compound	space group	method	electron effective mass m* [m0]
Cs2TeOF4	Cmcm	r2SCAN	2.70